Computed values

We ran r2SCAN on amorphous Bi-doped TiO2 (13 cation % Bi) (remark: a learned potential made the glass) and found that its DC dielectric constant is 33.8.
When cobalt-zirconium metallic glass (88 at.% Co and 12 at.% Zr) is calculated with r2SCAN (remark: a learned potential made the glass), the density is 8.534 g/cm³, the average coordination number is 12.5, the mean bond length is 2.592 Å and the formation energy is 0.00803 eV per atom.
When amorphous Hf75Sc20Si5 oxynitride with 50% N is calculated with r2SCAN (remark: a learned potential made the glass), the DC dielectric constant is 22.7.
When amorphous Ti55Ba45 oxide is calculated with r²SCAN with HSE06's shift (remark: a learned potential made the glass), the calculated optical band gap Eg from the Tauc plot is 4.69 eV and the refractive index at 633 nm is 1.976.
When amorphous Al50Si50 oxynitride with 8% N is calculated with r²SCAN+rVV10 (remark: a learned potential made the glass), the density is 2.708 g/cm³, the elastic modulus is 115 GPa, the mean cationic coordination number ⟨CN⟩ is 4.18, the mean bond length is 1.723 Å and the formation energy is -2.88 eV per atom.
When amorphous gallium-germanium-tellurium (13 at.% Ga, 19 at.% Ge and 68 at.% Te) is calculated with a learned potential, the density is 5.278 g/cm³, the number of atoms per unit volume is 28.99 atoms/nm³ and the average coordination number is 2.803.
When a-Si28.1Y9.4O46.9N15.6 is calculated with r2SCAN (remark: a learned potential made the glass), the DC dielectric constant is 9.05.
When amorphous arsenic-tellurium-sulfur (7 at.% As, 54 at.% Te and 39 at.% S) is calculated with r²SCAN with HSE06's shift (remark: a learned potential made the glass), the refractive index at 1550 nm is 3.985.
When amorphous germanium-tellurium-selenium (27 at.% Ge, 59.9 at.% Te and 13.1 at.% Se) is calculated with HSE06 (remark: a learned potential made the glass), the calculated bandgap energy with band tails omitted is 1.32 eV.
We ran r²SCAN+rVV10 on a-Hf21.8Si13.7Al3.5O30.5N30.5 (remark: a learned potential made the glass) and found that its density is 7.199 g/cm³, its elastic modulus is 167 GPa, its mean cationic coordination number ⟨CN⟩ is 5.15, its mean bond length is 2.003 Å and its formation energy is -2.39 eV per atom.
We ran r²SCAN with HSE06's shift on a-Si35.3O53.1N11.7 (remark: a learned potential made the glass) and found that its calculated optical band gap Eg from the Tauc plot is 6.03 eV and its refractive index at 633 nm is 1.572.
When amorphous Si57Al43 oxide is calculated with r²SCAN+rVV10 (remark: a learned potential made the glass), the density is 2.494 g/cm³, the elastic modulus is 84.6 GPa, the mean cationic coordination number ⟨CN⟩ is 4.11, the mean bond length is 1.693 Å and the formation energy is -3.02 eV per atom.
We ran r2SCAN on amorphous Zr53Si33Nb14 (remark: a learned potential made the glass) and found that its density is 6.061 g/cm³, its average coordination number is 11.9, its mean bond length is 3.022 Å and its formation energy is -0.492 eV per atom.
When amorphous Ge31Se50Te19 is calculated with r²SCAN+rVV10 (remark: a learned potential made the glass), the density is 4.563 g/cm³, the elastic modulus is 17.8 GPa, the average coordination number is 2.63, the mean bond length is 2.453 Å and the formation energy is -0.137 eV per atom.
When a-Zn-Ge-Sn-O (cation ratio Zn:Ge:Sn = 64:30:6) is calculated with r²SCAN with HSE06's shift (remark: a learned potential made the glass), the refractive index at 633 nm is 1.934.
We ran r²SCAN+rVV10 on a-(Zn0.71Mg0.29)O (remark: a learned potential made the glass) and found that its density is 4.749 g/cm³, its elastic modulus is 91.3 GPa, its mean cationic coordination number ⟨CN⟩ is 4.12, its mean bond length is 1.983 Å and its formation energy is -1.88 eV per atom.
When amorphous Si69B21P10 oxide is calculated with r2SCAN (remark: a learned potential made the glass), the DC dielectric constant is 3.87.
We ran r²SCAN+rVV10 on a-Zn-W-Ge-Mg-O (cation ratio Zn:W:Ge:Mg = 50:20:15:15) (remark: a learned potential made the glass) and found that its density is 5.621 g/cm³, its elastic modulus is 75.7 GPa, its mean cationic coordination number ⟨CN⟩ is 4.69, its mean bond length is 1.941 Å and its formation energy is -2.01 eV per atom.
When amorphous Co58Fe24B18 is calculated with r2SCAN (remark: a learned potential made the glass), the density is 8.093 g/cm³, the average coordination number is 12.3, the mean bond length is 2.441 Å and the formation energy is 0.0211 eV per atom.
When a-IZO (Zn:In = 70:30) is calculated with r2SCAN (remark: a learned potential made the glass), the DC dielectric constant is 13.1.
We ran r²SCAN+rVV10 on a-Hf36.2Si2.3O30.8N30.8 (remark: a learned potential made the glass) and found that its density is 9.770 g/cm³, its elastic modulus is 170 GPa, its mean cationic coordination number ⟨CN⟩ is 5.82, its mean bond length is 2.118 Å and its formation energy is -2.65 eV per atom.
When a-Si-La-Ti-O (cation ratio Si:La:Ti = 52:31:17) is calculated with r2SCAN (remark: a learned potential made the glass), the DC dielectric constant is 11.3.
When a-Si-B-Li-O (cation ratio Si:B:Li = 50:44:6) is calculated with r²SCAN with HSE06's shift (remark: a learned potential made the glass), the calculated optical band gap Eg from the Tauc plot is 8.01 eV and the refractive index at 633 nm is 1.457.
We ran r2SCAN on a-Zr-Nb-O (cation ratio Zr:Nb = 72:28) (remark: a learned potential made the glass) and found that its DC dielectric constant is 24.6.
We ran r2SCAN on a-(Zr0.53Ti0.47)O2 (remark: a learned potential made the glass) and found that its DC dielectric constant is 26.3.
When amorphous Si60Mg34Ti6 oxynitride with 28% N is calculated with HSE06 (remark: a learned potential made the glass), the calculated energy gap including band tails is 3.62 eV.
When a-Si40.2B2.6O3.4N53.8 is calculated with r²SCAN+rVV10 (remark: a learned potential made the glass), the density is 2.971 g/cm³, the elastic modulus is 250 GPa, the mean cationic coordination number ⟨CN⟩ is 3.95, the mean bond length is 1.724 Å and the formation energy is -1.15 eV per atom.
We ran r²SCAN+D3 on amorphous germanium-silicon-arsenic-sulfur (18 at.% Ge, 10 at.% Si, 27 at.% As and 45 at.% S) (remark: a learned potential made the glass) and found that its formation energy is -0.227 eV per atom.
We ran r²SCAN+rVV10 on a-Zn-Si-Ga-O (cation ratio Zn:Si:Ga = 59:28:13) (remark: a learned potential made the glass) and found that its density is 4.372 g/cm³, its elastic modulus is 81.1 GPa, its mean cationic coordination number ⟨CN⟩ is 4.16, its mean bond length is 1.874 Å and its formation energy is -2.12 eV per atom.
We ran r²SCAN with HSE06's shift on a-Si2PTe5S2 (remark: a learned potential made the glass) and found that its refractive index at 1550 nm is 3.176.
We ran r2SCAN on a-Si-Ta-La-O (cation ratio Si:Ta:La = 35:35:30) (remark: a learned potential made the glass) and found that its calculated energy gap including band tails is 4.10 eV.
When a-SiN1.222 (2.714 g/cc) is calculated with r2SCAN (remark: a learned potential made the glass), the DC dielectric constant is 8.28.